formula; system; method; remark; result
bare Cu(111); "reaction SiH3(NSi2H6) → SiH3* + NSi2H6* at a full inhibitor layer of butanethiol (bound by BuSH → C4H9S* + ½ H2; 6.1 per nm²), 1.48 nm² cell, gas at 10 Pa"; transition-state theory on optB88-vdW//r²SCAN+rVV10; "not checked against measurements; an inhibitor lifts off the surface, over an unknown barrier; from a constrained structure, not a true saddle; includes a rearrangement of the surface; the inhibitors move aside, over an unknown barrier; with estimated vibrations"; log10 of the rate constant of the reaction from the adsorbed state in s⁻¹ (250 °C) -25.1
a-Si3N4 with an areal density of 4.3 per nm² for NH2 and 4.3 per nm² for NH; "reaction N-H* + MoCp2H2 → N-MoH2(C5H5)* + CpH (MoCp2H2 = bis(cyclopentadienyl)dihydridomolybdenum) at a full inhibitor layer of acetic acid (bound by AcOH + NH2* → C2H3O2* + NH3; 4.3 per nm²), less one molecule per cell,, 1.16 nm² cell, gas at 10 Pa"; transition-state theory on ωB97M-V//r²SCAN+rVV10; "not checked against measurements; its edge-sharing tetrahedra may be unusually reactive; one patch of a glass that a learned potential made; the slab has a lower form; with estimated vibrations"; log10 of the rate constant of the reaction from the adsorbed state in s⁻¹ (250 °C) -25.6
amorphous SiO2 with 4.1×10¹⁴ OH/cm²; "reaction Mo(CO)6 → Mo(CO)5* + CO at a full inhibitor layer of octylphosphonic acid (bound by OctPO3H2 + OH* → PC8H18O3* + H2O; 4.1 per nm²), less one molecule per cell,, 1.45 nm² cell, gas at 10 Pa"; transition-state theory on optB88-vdW//r²SCAN+rVV10; "not checked against measurements; an unconfirmed saddle; one patch of a glass that a learned potential made; the reference layer relaxed to a lower form; the slab has a lower form; with estimated vibrations"; log10 of the rate constant of the reaction from the adsorbed state in s⁻¹ (250 °C) -6.7
OH-terminated a-TiO2 (4.1 groups/nm²) following O–H* + Mo[NC(CH3)3]2[N(CH3)2]2(g) → O–Mo[NC(CH3)3]2[N(CH3)2]* + HN(CH3)2(g); reaction Mo(NtBu)2(NMe2)* + H2 → MoH(NtBu)(NHtBu)(NMe2)* (with further changes of bonds), 1.46 nm² cell, gas at 10 Pa; transition-state theory on HSE06-D3(BJ)//r²SCAN+rVV10; "not checked against measurements; one patch of a glass that a learned potential made; other bonds change too; the precursor's own reaction is doubtful; with estimated vibrations"; log10 of the rate constant of the reaction from the adsorbed state in s⁻¹ (250 °C) 7.5
amorphous MoO3 with 4.1 OH per nm² (a model of molybdenum's native oxide), carrying the product of O-H* + Ru(EtCp)(NC4H4) → O-Ru(EtCp)* + pyrrole; reaction Ru(EtCp)* + H2 → RuH* + EtCpH, 1.46 nm² cell, gas at 10 Pa; transition-state theory on optB88-vdW//r²SCAN+rVV10; "not checked against measurements; from a constrained structure, not a true saddle; one patch of a glass that a learned potential made; the precursor's own reaction is doubtful; with estimated vibrations"; log10 of the rate constant of the reaction from the adsorbed state in s⁻¹ (250 °C) 4.2
amorphous HfO2 with 6.7×10¹⁴ OH/cm²; "reaction [C5H7O2]* + HfCpCl3 → Cl* + [C5H7O2]Hf(C5H5)Cl2* (HfCpCl3 = trichloro(cyclopentadienyl)hafnium) at a full inhibitor layer of acetylacetone (enol) (bound by Hacac + OH* → C5H7O2* + H2O; 3.3 per nm²), less one molecule per cell,, 1.19 nm² cell, gas at 10 Pa"; transition-state theory on HSE06-D3(BJ)//r²SCAN+rVV10; "not checked against measurements; a higher saddle may lie on the way; an unconfirmed saddle; one patch of a glass that a learned potential made; with estimated vibrations"; log10 of the rate constant of the reaction from the adsorbed state in s⁻¹ (250 °C) 2.7
Si(100)(2×1) saturated with one NH2/H pair per dimer (all NH2 on one side of the row); reaction Si-H* + MoOCl4 → Si-Cl* + MoHOCl3, 1.18 nm² cell, gas at 10 Pa; transition-state theory on HSE06-D3(BJ)//r²SCAN+rVV10; "r2SCAN+rVV10 missed its lab check on sticking probabilities; an electron probably moves on adsorption; its electronic state is in doubt; with estimated vibrations"; log10 of the rate constant of the reaction from the adsorbed state in s⁻¹ (250 °C) 3.9
dimerized (100) face of Si0.5Ge0.5 (2×1 reconstruction, every dimer atom singly H-terminated); reaction Si-H* + B2H6 → Si-B2H5* + H2, 1.22 nm² cell, gas at 10 Pa; transition-state theory on rev-vdW-DF2//r²SCAN+rVV10; "this method missed its lab check on sticking probabilities; an approximate top, which may be no true saddle; one random arrangement of the alloy; with estimated vibrations"; log10 of the rate constant of the reaction from the adsorbed state in s⁻¹ (250 °C) -3.0
a-WO3 with 4.1 OH/nm² (W native oxide model); "reaction O-H* + MoCl5 → O-MoCl4* + HCl at a full inhibitor layer of acetic acid (bound by AcOH + OH* → C2H3O2* + H2O; 3.4 per nm²), less one molecule per cell,, 1.46 nm² cell, gas at 10 Pa"; transition-state theory on rev-vdW-DF2//r²SCAN+rVV10; "not checked against measurements; an unconfirmed saddle; may be too low, as electrons probably enter the slab's coarsely sampled conduction band; one patch of a glass that a learned potential made; with estimated vibrations"; log10 of the rate constant of the reaction from the adsorbed state in s⁻¹ (400 °C) 2.5
hydroxyl-covered wurtzite ZnO(0001) (bridging OH coverage 5.6 nm⁻²); "reaction Hf(NMe2)4 → Hf(NMe2)3* + NMe2* (Hf(NMe2)4 = tetrakis(dimethylamido)hafnium) at a full inhibitor layer of butanethiol (bound by BuSH + OH* → C4H9S* + H2O; 5.5 per nm²), 1.44 nm² cell, gas at 10 Pa"; transition-state theory on optB88-vdW//r²SCAN+rVV10; "not checked against measurements; from a constrained structure, not a true saddle; the polar slab has an unscreened field; with estimated vibrations"; log10 of the rate constant of the reaction from the adsorbed state in s⁻¹ (250 °C) -95.0
bare C54-TiSi2(001) slab; "reaction [C2H3O2]* + Hf(NMe2)4 → NMe2* + [C2H3O2]Hf(NMe2)3* (Hf(NMe2)4 = tetrakis(dimethylamido)hafnium) at a full inhibitor layer of acetic acid (bound by AcOH → C2H3O2* + H*; 3.2 per nm²), less one molecule per cell,, 1.57 nm² cell, gas at 10 Pa"; transition-state theory on r²SCAN+rVV10; "not checked against measurements; an unconfirmed saddle; the slab has a lower form; with estimated vibrations"; log10 of the rate constant of the reaction from the adsorbed state in s⁻¹ (250 °C) -6.0
amorphous Al2O3 with 7.2×10¹⁴ OH/cm²; "reaction O-H* + MoF6 → O-MoF5* + HF at a full inhibitor layer of ethanol (bound by EtOH + OH* → C2H5O* + H2O; 5.4 per nm²), 1.11 nm² cell, gas at 10 Pa"; transition-state theory on rev-vdW-DF2//r²SCAN+rVV10; "not checked against measurements; from a constrained structure, not a true saddle; one patch of a glass that a learned potential made; the slab has a lower form; with estimated vibrations"; log10 of the rate constant of the reaction from the adsorbed state in s⁻¹ (400 °C) 9.2
W (110), bare; "reaction SiH3(NSi2H6) → SiH3(NSi2H6)* (between the inhibitors) at a full inhibitor layer of aniline (bound by aniline → C6H6N* + ½ H2; 2.7 per nm²), 1.48 nm² cell, gas at 10 Pa"; transition-state theory on optB88-vdW//r²SCAN+rVV10; "not checked against measurements; from a constrained structure, not a true saddle; the inhibitors move aside, over an unknown barrier; the top may be a constrained point on the way into the layer; with estimated vibrations"; log10 of the rate constant of the reaction from the adsorbed state in s⁻¹ (250 °C) 8.5
AlN(0001) with every outermost Al atom capped by NH2 or NH3 in a 3:1 ratio, after MoOCl4 reacts at N-H* to give N-MoOCl3* and HCl; reaction MoOCl3* + H2 → MoHCl3(OH)*, 1.00 nm² cell, gas at 10 Pa; transition-state theory on optB88-vdW//r²SCAN+rVV10; "not checked against measurements; the polar slab has an unscreened field; the precursor's own reaction is doubtful; with estimated vibrations"; log10 of the rate constant of the reaction from the adsorbed state in s⁻¹ (250 °C) -8.1
bare W-terminated WC(0001); reaction HfCp(NMe2)3 → Hf(C5H5)(NMe2)2* + NMe2* (HfCp(NMe2)3 = (cyclopentadienyl)tris(dimethylamido)hafnium), 0.88 nm² cell, gas at 10 Pa; transition-state theory on optB88-vdW//r²SCAN+rVV10; "r2SCAN+rVV10 missed its lab check on sticking probabilities; crowded by its periodic images; with estimated vibrations"; log10 of the rate constant of the reaction from the adsorbed state in s⁻¹ (250 °C) 4.1
TiN(111), with a full layer of O in the places of the next N, and H on one O in three; "reaction Ru(tmm)(CO)3 → Ru(tmm)(CO)2* + CO (Ru(tmm)(CO)3 = tricarbonyl(trimethylenemethane)ruthenium) at a full inhibitor layer of 3-hexyne (bound by hexyne + H* → C6H11*; 3.1 per nm²), 1.62 nm² cell, gas at 10 Pa"; transition-state theory on optB88-vdW//r²SCAN+rVV10; "not checked against measurements; from a constrained structure, not a true saddle; with estimated vibrations"; log10 of the rate constant of the reaction from the adsorbed state in s⁻¹ (250 °C) -42.3
Ru (0001), bare; "reaction Hf(NMe2)4 → C8H23HfN4* + H* (by C-H scission; Hf(NMe2)4 = tetrakis(dimethylamido)hafnium) at a full inhibitor layer of butyltrihydroxysilane (bound by Si(nBu)(OH)3 → SiC4H11O3* + ½ H2; 5.1 per nm²), less one molecule per cell,, 1.57 nm² cell, gas at 10 Pa"; transition-state theory on optB88-vdW//r²SCAN+rVV10; "not checked against measurements; from a constrained structure, not a true saddle; the reference layer relaxed to a lower form; with estimated vibrations"; log10 of the rate constant of the reaction from the adsorbed state in s⁻¹ (250 °C) -15.9
hydroxylated monoclinic ZrO2(-111), with 4.5 bridging OH per nm²; "reaction O-H* + MoO2Cl2 → O-MoO2Cl* + HCl at a full inhibitor layer of (dimethylamino)trimethylsilane (bound by SiMe3(NMe2) + H* → SiC3H9* + C2H7N; 3.0 per nm²), 1.33 nm² cell, gas at 10 Pa"; transition-state theory on rev-vdW-DF2//r²SCAN+rVV10; "not checked against measurements; from a constrained structure, not a true saddle; the top may be a constrained point on the way into the layer; with estimated vibrations"; log10 of the rate constant of the reaction from the adsorbed state in s⁻¹ (400 °C) 1.2
Rh (111), bare; "reaction [C4H9S]* + MoCl5 → Cl* + [C4H9S]MoCl4 at a full inhibitor layer of butanethiol (bound by BuSH → C4H9S* + ½ H2; 7.0 per nm²), less one molecule per cell,, 0.99 nm² cell, gas at 10 Pa"; transition-state theory on optB88-vdW//r²SCAN+rVV10; "not checked against measurements; a higher saddle may lie on the way; a lower path may exist; each molecule is taken to wait as the bound ion; from a constrained structure, not a true saddle; its electronic state is in doubt; r2SCAN+rVV10's magnetism here may be an artefact; the adsorbed precursor is ionized, so this holds only at about one per cell; the reference layer relaxed to a lower form; the true top may be higher; with estimated vibrations"; log10 of the rate constant of the reaction from the adsorbed state in s⁻¹ (400 °C) -17.8
GaN(0001) with a mixed 3:1 OH:H2O termination, one group on every top Ga atom; reaction O-H* + MoO2Cl2 → O-MoOCl2(OH)*, 1.05 nm² cell, gas at 10 Pa; transition-state theory on optB88-vdW//r²SCAN+rVV10; "r2SCAN+rVV10 missed its lab check on sticking probabilities; includes a rearrangement of the surface; other bonds change too; the polar slab has an unscreened field; the slab has a lower form; with estimated vibrations"; log10 of the rate constant of the reaction from the adsorbed state in s⁻¹ (250 °C) 6.8
Ge(100)-2×1:H, with a single H on every dimer atom; reaction Ge-H* + MoO2Cl2 → Ge-MoO2Cl* + HCl, 1.28 nm² cell, gas at 10 Pa; transition-state theory on rev-vdW-DF2//r²SCAN+rVV10; "this method missed its lab check on sticking probabilities; with estimated vibrations"; log10 of the rate constant of the reaction from the adsorbed state in s⁻¹ (250 °C) 3.2
model of the native oxide film on cobalt, wurtzite CoO(0001) with bridging OH at a surface density of 5.7 nm⁻²; "reaction MoO2Cl2 → MoO2Cl* + Cl* at a full inhibitor layer of butanethiol (bound by BuSH + OH* → C4H9S* + H2O; 5.7 per nm²), less one molecule per cell,, 1.40 nm² cell, gas at 10 Pa"; transition-state theory on rev-vdW-DF2//r²SCAN+rVV10; "not checked against measurements; from a constrained structure, not a true saddle; the top may be a constrained point on the way into the layer; this method nearly closes the oxide's gap; with estimated vibrations"; log10 of the rate constant of the reaction from the adsorbed state in s⁻¹ (400 °C) 8.9
Co (0001), bare; "reaction [C4H7O]* + Hf(NMe2)4 → NMe2* + [C4H7O]Hf(NMe2)3* (Hf(NMe2)4 = tetrakis(dimethylamido)hafnium) at a full inhibitor layer of butanal (bound by butanal → C4H7O* + ½ H2; 6.1 per nm²), less one molecule per cell,, 1.47 nm² cell, gas at 10 Pa"; transition-state theory on optB88-vdW//r²SCAN+rVV10; "not checked against measurements; from a constrained structure, not a true saddle; the reference layer relaxed to a lower form; with estimated vibrations"; log10 of the rate constant of the reaction from the adsorbed state in s⁻¹ (250 °C) -27.1
amorphous Ta2O5 with 4.7×10¹⁴ OH/cm²; reaction O-H* + Ru(EtCp)(dmpd) → O-Ru(dmpd)* + EtCpH (Ru(EtCp)(dmpd) = (2,4-dimethylpentadienyl)(ethylcyclopentadienyl)ruthenium), 1.27 nm² cell, gas at 10 Pa; transition-state theory on HSE06-D3(BJ)//r²SCAN+rVV10; "r2SCAN+rVV10 missed its lab check on sticking probabilities; one patch of a glass that a learned potential made; the saddle may be that of another motion; the slab has a lower form"; log10 of the rate constant of the reaction from the adsorbed state in s⁻¹ (250 °C) -3.2